First-principles data

formula, space group, case, method, remark, result, measured
Ni6FeMn, P4/mmm, "(110) biaxial strain, ε = +2.4%", SCAN, -, density of states within about 0.2 eV of the Fermi level 0.442 states/eV per atom; spin polarisation near the Fermi level -32.07 %; largest spin moment on one atom 3.752 μB, -
W6Mo, R-3, +1.5% biaxial strain in the (0001) plane, r2SCAN, doubtful, density of states within about 0.2 eV of the Fermi level 0.388 states/eV per atom, -
Ge2SbGaTe5, P3m1, "(0001) biaxial strain, ε = -1.5%", rev-vdW-DF2, -, "density of states within about 0.2 eV of the Fermi level 0.333 states/eV per atom; energy relative to the unstrained cell 2.919 meV/atom; mean in-plane stress, positive in tension -1.092 GPa", -
NbTiO4, I-4m2, -, LDA, -, density of states within about 0.2 eV of the Fermi level 0.688 states/eV per atom; largest spin moment on one atom 0.000 μB, -
NiCuCl4, Cmmm, constrained to the CuFeCl4 lattice, LAK, -, density of states within about 0.2 eV of the Fermi level 0.678 states/eV per atom; spin polarisation near the Fermi level 48.98 %; largest spin moment on one atom 1.505 μB, -
FeSe, Fm-3m, -, r2SCAN, not the ground state, density of states within about 0.2 eV of the Fermi level 1.432 states/eV per atom; spin polarisation near the Fermi level -73.01 %; largest spin moment on one atom 3.388 μB, -
Re2TiTa, P2/m, "(001) biaxial strain, ε = -0.5%", LDA, -, density of states within about 0.2 eV of the Fermi level 0.519 states/eV per atom, -
β-AlLi, Fd-3m, -, PBEsol, -, density of states within about 0.2 eV of the Fermi level 0.183 states/eV per atom; mean Fermi velocity 5.594 10⁵ m/s, -
body-centered cubic Mo, -, -, PBE, -, density of states within about 0.2 eV of the Fermi level 0.635 states/eV per atom; mean Fermi velocity 7.807 10⁵ m/s; shear modulus (Hill average) 120.2 GPa; Young's modulus (Hill average) 312.6 GPa; elastic constant C11 462.9 GPa; elastic constant C12 158.4 GPa, "shear modulus = 125 GPa (bcc, polycrystal), Young's modulus = 330 GPa (bcc), C11 = 460 GPa (bcc), C12 = 172.7 GPa (single crystal)"
Sn2Zn2Ti2Zr, Fmmm, "(010) biaxial strain, ε = -3%", r2SCAN, "doubtful: the average over energy may be far from the value at the Fermi level itself, and can even change the other way", density of states within about 0.2 eV of the Fermi level 0.627 states/eV per atom, -
Al2NiCo, P4mm, -, PBEsol, -, density of states within about 0.2 eV of the Fermi level 0.695 states/eV per atom; mean Fermi velocity 3.262 10⁵ m/s; spin polarisation near the Fermi level -7.07 %; largest spin moment on one atom 0.656 μB, -
WAs2, C2/m, -, r²SCAN+rVV10, -, density of states within about 0.2 eV of the Fermi level 0.353 states/eV per atom, -
NiAs-type TiSb, P63/mmc, +3% strain applied along the [0001] axis, PBEsol, -, "density of states within about 0.2 eV of the Fermi level 0.964 states/eV per atom; mean Fermi velocity 2.535 10⁵ m/s; energy relative to the unstrained cell 3.832 meV/atom; uniaxial stress, positive in tension 1.916 GPa", -
Fe, Fm-3m, -, RPBE, doubtful, density of states within about 0.2 eV of the Fermi level 1.767 states/eV per atom; mean Fermi velocity 3.492 10⁵ m/s; shear modulus (Hill average) 168.9 GPa; Young's modulus (Hill average) 418.8 GPa; elastic constant C11 402.1 GPa; elastic constant C12 200.5 GPa, "Fe (Im-3m): shear modulus = 80.26 GPa (298 K), Young's modulus = 210 GPa (welded)"
Zn4AuMn3, Cmmm, -, PBEsol, -, density of states within about 0.2 eV of the Fermi level 0.622 states/eV per atom; spin polarisation near the Fermi level -50.21 %; largest spin moment on one atom 2.976 μB, -
TaCrSe4, P-6m2, -, LDA (VWN), "doubtful: a missing or small moment may come from starting with too little spin, or none", density of states within about 0.2 eV of the Fermi level 0.472 states/eV per atom, -
V2O5, I4/mmm, 8 GPa, PBEsol, -, density of states within about 0.2 eV of the Fermi level 0.282 states/eV per atom, -
β-Pd3Mg, Pm-3m, -, PBE, -, density of states within about 0.2 eV of the Fermi level 0.949 states/eV per atom; mean Fermi velocity 3.117 10⁵ m/s, -
WReO6, P4/mmm, +0.75% biaxial strain in the (001) plane, r2SCAN, -, density of states within about 0.2 eV of the Fermi level 0.172 states/eV per atom, -
TlAu2Y, Fm-3m, -, PBEsol, -, density of states within about 0.2 eV of the Fermi level 0.426 states/eV per atom; mean Fermi velocity 8.743 10⁵ m/s, -
ZnMg, R-3m, -, PBEsol, -, density of states within about 0.2 eV of the Fermi level 0.387 states/eV per atom; mean Fermi velocity 11.40 10⁵ m/s, -
hexagonal Co2Ge, P63/mmc, -, SCAN, -, density of states within about 0.2 eV of the Fermi level 0.841 states/eV per atom, -
PtPdGeSi, Pm, -, PBE, -, density of states within about 0.2 eV of the Fermi level 0.276 states/eV per atom, -
MoRu2Al, Fm-3m, on the lattice of MoCo2Al, LDA, -, density of states within about 0.2 eV of the Fermi level 0.606 states/eV per atom; mean Fermi velocity 3.478 10⁵ m/s; shear modulus (Hill average) 168.9 GPa; Young's modulus (Hill average) 453.7 GPa; elastic constant C11 660.8 GPa; elastic constant C12 391.8 GPa, -
MoWGe2Si2, Cmmm, +0.75% [100]/[010] shear strain, LDA, -, density of states within about 0.2 eV of the Fermi level 0.179 states/eV per atom, -
VFe3N, Pm-3m, -, WC, doubtful, density of states within about 0.2 eV of the Fermi level 1.064 states/eV per atom; spin polarisation near the Fermi level -3.18 %; largest spin moment on one atom 1.416 μB, -
SnTaTe4, -, isolated sheet, PBE, doubtful, density of states within about 0.2 eV of the Fermi level 0.273 states/eV per atom, -
Cd3CSe, Pmmm, -, LDA, -, density of states within about 0.2 eV of the Fermi level 0.142 states/eV per atom, -
Ta2GaAl, Pmmm, -0.75% biaxial strain in the (001) plane, LDA, -, density of states within about 0.2 eV of the Fermi level 0.394 states/eV per atom; mean Fermi velocity 5.693 10⁵ m/s, -
SbBN2, Pmmn, -, PBEsol, -, density of states within about 0.2 eV of the Fermi level 0.265 states/eV per atom, -
PtLa2O4, I4/mmm, 2 GPa, LDA+U, doubtful, density of states within about 0.2 eV of the Fermi level 0.313 states/eV per atom, -
fcc Pd, -, -, PBEsol, -, density of states within about 0.2 eV of the Fermi level 2.138 states/eV per atom; mean Fermi velocity 2.963 10⁵ m/s, -